When Ni-terminated δ-Ni2Si(100) with a flat, clean surface (cut with its top layer 0.63 Å above the next (Ni) layer, termination variant 1, primitive surface cell) is calculated with DFT-r2SCAN, the Δd_12 is 3.2 %.